With PBEsol, we obtain for the (110) surface of tetragonal VNbO<sub>4</sub> [No. 109] (slab thickness = 9.4 Å) a D(E) averaged from about 0.2 eV below to about 0.2 eV above E<sub>F</sub> of 0.421 states/eV per atom, a spin polarization P close to the Fermi level of 88.23 % and a largest on-site spin moment of 1.386 Bohr magnetons. With PBEsol, we obtain for the neutral V<sub>Ga</sub> defect (site 2 of 5) in orthorhombic ordered AuGa<sub>1.75</sub>Al<sub>0.25</sub> [No. 38] (24-site supercell, all Δμ = 0 relative to the elemental phases) a defect formation enthalpy ΔH<sub>f</sub> of 1.2 eV. Calculations on the (010) surface of orthorhombic PdPtSi<sub>2</sub> [No. 26] (slab thickness = 6.1 Å) with PBEsol (remark: doubtful: it includes the strain energy of another functional's geometry) yield a specific surface energy of 2.2 J/m^2. Calculations on MgGe2Br6 [P-3m1] with LDA yield a calculated width of the largest electronic gap close to E<sub>F</sub> of 2.139 eV and a calculated HOMO-LUMO energy gap ΔE<sub>HL</sub> of 2.139 eV. With LDA, we obtain for a sheet of Ge4S2SeTe [Pm] (1 layer) a calculated VBM–CBM gap of 1.1 eV. With PBE, we obtain for the neutral V<sub>N</sub> defect (next to 6 Hf) in cubic InHf<sub>3</sub>N<sub>4</sub> [No. 221] (cell size N<sub>atoms</sub> = 32) a D(E) averaged from about 0.4 eV below to about 0.4 eV above E<sub>F</sub> of 0.283 states/eV per atom. With PBE+D3(BJ), we obtain for cubic ordered Cs<sub>0.5</sub>K<sub>0.5</sub>BiO<sub>3</sub> [No. 225] a heat of formation of -1.0 eV per atom. Calculations on the neutral V<sub>Co</sub> defect in cubic FeCo<sub>2</sub>Si [No. 225] (cell size N<sub>atoms</sub> = 32) with PBEsol yield a mean radial displacement of the defect's first coordination shell (positive outward) of -0.099 Å and a displacement d<sub>max</sub> of the most displaced host atom of 0.141 Å. With HSEsol, we obtain for monoclinic ordered Ge<sub>0.8</sub>Si<sub>0.2</sub> [No. 12] a calculated VBM–CBM gap of 0.9 eV. Experiment gives Ge0.8Si0.2 (alloy, Fd-3m) a band gap of 0.86 eV (single crystal). With LDA, we obtain for the (001) surface of monoclinic ordered NiGe<sub>0.5</sub>Si<sub>0.5</sub> [No. 4] (slab thickness = 9.1 Å) a D(E) averaged from about 0.2 eV below to about 0.2 eV above E<sub>F</sub> of 0.300 states/eV per atom. Calculations on the (110) surface of cubic KCsSe [No. 216] (slab thickness = 8.5 Å) with PBEsol yield an E<sub>vac</sub> − E<sub>VBM</sub> of 3.4 eV. Calculations on the Zn<sub>Li</sub> defect in hexagonal LiNa<sub>2</sub>SbO<sub>4</sub> [No. 187] (at a (0001) biaxial strain of -1% (ordered structure's axes), site fraction 1/4) with LDA yield a calculated HOMO-LUMO energy gap ΔE<sub>HL</sub> of 0.000 eV. With GFN1-xTB (tight binding), we obtain for the P<sub>Si</sub> defect (next to 2 C) in orthorhombic Si<sub>2</sub>CGe [No. 25] (1 in every 16 substituted) a D(E) averaged from about 0.4 eV below to about 0.4 eV above E<sub>F</sub> of 0.153 states/eV per atom. Calculations on the (110) surface of monoclinic CoGe [C2/m] (10.6 Å film) with r2SCAN yield a D(E) averaged from about 0.2 eV below to about 0.2 eV above E<sub>F</sub> of 0.678 states/eV per atom. Calculations on orthorhombic Al<sub>6</sub>As<sub>4</sub>BiSb [No. 21] with PBEsol yield an average distance from Sb to its 4 nearest neighbors of 2.624 Å. Calculations on the (100) surface of monoclinic ordered Sn<sub>0.25</sub>Si<sub>0.75</sub> [No. 10] (slab thickness 5.7 Å, H-passivated) with SCAN yield an E<sub>vac</sub> − E<sub>VBM</sub> of 5.0 eV. Calculations on zincite (ZnO) with LDA yield a heat of formation of -1.7 eV per atom. Experimentally, it has a formation enthalpy of -350.5 kJ/mol (wurtzite, 298.15 K). Calculations on cubic ordered Ba<sub>0.5</sub>Sr<sub>0.5</sub>NbO<sub>3</sub> [No. 225] with PBEsol yield a D(E) averaged from about 0.4 eV below to about 0.4 eV above E<sub>F</sub> of 0.239 states/eV per atom. With r2SCAN, we obtain for a free-standing 2D crystal of monoclinic PtZrS<sub>2</sub>Te<sub>2</sub> [No. 6] (layer count 1) a D(E) averaged from about 0.2 eV below to about 0.2 eV above E<sub>F</sub> of 0.280 states/eV per atom. With r2SCAN, we obtain for orthorhombic W<sub>2</sub>MoO<sub>9</sub> [No. 65] (remark: doubtful: the cell and its end members may not have kept one structure) an alloy formation enthalpy from the P6/mmm parent compounds WO<sub>3</sub> and MoO<sub>3</sub> of 0.950 meV atom⁻¹. With PBE+D3(BJ), we obtain for a free-standing 2D crystal of monoclinic ordered Hf<sub>0.5</sub>Zr<sub>0.5</sub>SSe [No. 10] (2-layer stack) a m<sub>h</sub>* (harmonic average over directions) of 0.188 m_e. With PBE, we obtain for the (010) surface of monoclinic ordered Ga<sub>0.5</sub>Al<sub>0.5</sub>N [No. 8] (slab thickness = 6.3 Å) a specific surface energy of 1.9 J/m^2. With PBE+D3(BJ), we obtain for a free-standing 2D crystal of trigonal TiSSe [No. 156] (4-layer stack) (remark: doubtful) an E<sub>vac</sub> − E<sub>F</sub> of 5.4 eV. With PBEsol, we obtain for the (11-20) surface of trigonal Ga<sub>2</sub>NP [No. 156] (slab thickness = 3.6 Å) an E<sub>vac</sub> − E<sub>VBM</sub> of 5.4 eV. With r2SCAN, we obtain for carbon incorporated on the nitrogen sublattice (site 2 of 3) in TaNb3PN3 [No. 6] (1 out of 12) a lattice parameter a of 5.315 Å, a b-axis length of 3.050 Å, a unit-cell parameter c of 5.996 Å, an average of the 6 shortest interatomic distances from the doping site of 2.319 Å and a volumetric strain based on volume per atom of 0.331 %. With PBE+D4, we obtain for a free-standing 2D crystal of rhombohedral Hg<sub>2</sub>PBr [No. 160] (3-layer stack) (remark: doubtful) an E<sub>vac</sub> − E<sub>F</sub> of 3.8 eV. Calculations on tetragonal NbSiC<sub>2</sub> [No. 115] with PBE (remark: doubtful) yield a D(E) averaged from about 0.4 eV below to about 0.4 eV above E<sub>F</sub> of 0.576 states/eV per atom. With PBE, we obtain for the Al<sub>Ga</sub> defect (site 2 of 2) in trigonal Ga<sub>2</sub>YN<sub>3</sub> [No. 156] (1 in every 8 substituted) a calculated width of the largest electronic gap close to E<sub>F</sub> of 1.315 eV and a calculated HOMO-LUMO energy gap ΔE<sub>HL</sub> of 1.315 eV. With PBEsol, we obtain for monoclinic Ni<sub>2</sub>BaAs<sub>2</sub> [No. 12] a cell volume per atom of 19 Å^3/atom. Calculations on a neutral Li-on-Mg antisite in half-Heusler LiMgBi [F-43m] (24-atom cell) with HSE06 yield a calculated width of the largest electronic gap close to E<sub>F</sub> of 1.052 eV and a calculated HOMO-LUMO energy gap ΔE<sub>HL</sub> of 0.000 eV. Experiment gives undoped LiMgBi (antifluorite type, F-43m) a band gap of 0.4 eV. With LDA, we obtain for the Si<sub>Al</sub> defect (next to 1 Cu and 3 Ru) in rhombohedral Al<sub>4</sub>CuRu [No. 166] (1 in every 16 substituted) a lattice parameter a of 3.980 Å, a unit-cell parameter c of 20.48 Å, an average of the 4 shortest interatomic distances from the doping site of 2.350 Å and a volumetric strain based on volume per atom of -1.640 %. With LDA, we obtain for B substituting for C (site 2 of 3) in 6H-SiC [P63mc] (1 in 24) a calculated width of the largest electronic gap close to E<sub>F</sub> of 1.433 eV and a calculated HOMO-LUMO energy gap ΔE<sub>HL</sub> of 0.000 eV. Experiment gives undoped SiC (6H, P63mc) a band gap of 2.9 eV.